With DFT-r2SCAN, we obtain for Ti5WRe6 [Immm, #71] a volume of 15.0 Å³ per atom.
Calculations on calcium-ferrite-type CaGa2O4 with DFT-HSE06 yield a calculated band gap of 5.08 eV.